With HSE, we obtain for a neutral Ta vacancy in a sheet of TaNbAgS4 (28-atom cell) (remark: doubtful) a work function of 6.1 eV.
With HISS, we obtain for the (10-10) facet of Ga6ScY2 (P6/mmm, No. 191) (19.0 Å thick film) a work function of 4.3 eV.
Calculations on the (10-10) facet of BiCa (P63/mmc, No. 194) (12.6 Å thick film) with r2SCAN+SOC (remark: doubtful) yield a work function of 2.6 eV.
Calculations on a (001)-oriented film of AlW (≈12-Å-thick layer, film plane {100} in the underlying cubic frame, outermost Al exchanged for Pt) with r²SCAN yield a work function of 5.1 eV.
Calculations on a (110) film of PdNi4 (about 8 Å thick ({210} on the underlying cubic axes), with Fe for the outermost Ni) with HSEsol yield a work function of 3.6 eV.
Calculations on the (110) facet of InMg2Rh3 (P4/mmm, No. 123) (4.4 Å thick film) with rev-vdW-DF2 yield a work function of 4.3 eV.
With GGA-PBEsol, we obtain for the (100) facet of BiIn3Te4 (I4/mmm, No. 139) (6.2 Å thick film) (remark: doubtful) a work function of 4.2 eV.
With GGA-PBEsol, we obtain for the (110) facet of TiV5 (C2/m, No. 12) (14.5 Å thick film) a work function of 3.9 eV.
With GGA-PBEsol, we obtain for the (010) surface of PtSeTe (P21/m) (3.9 Å film) a work function of 4.3 eV.
With r2SCAN+SOC, we obtain for the (101) facet of CuGa4Y5 (P4/mmm, No. 123) (10.2 Å thick film) a work function of 3.7 eV.
With GGA-PBEsol, we obtain for the (001) facet of Ag2Te3 (Immm, No. 71) (9.9 Å thick film) (remark: doubtful) a work function of 4.9 eV.
Calculations on the (101) facet of In4Pd (P4/nbm, No. 125) (4.3 Å thick film) with rMS-RPBEl yield a work function of 3.9 eV.
Calculations on the (100) facet of Mg2ScSn3 (Cmmm, No. 65) (4.5 Å thick film) with DFT-LDA yield a work function of 4.0 eV.
With r²SCAN, we obtain for the (010) facet of AuPd5 (C2/m, No. 12) (12.4 Å thick film) a work function of 4.7 eV.
With GGA-PBEsol, we obtain for a (100)-oriented film of Co3FeSc4 (≈9-Å-thick layer, film plane {110} in the underlying cubic frame, outermost Co exchanged for Ru) a work function of 4.2 eV.
With GGA-PBEsol, we obtain for a 2D sheet of HfS2Te2Zr a work function of 5.0 eV.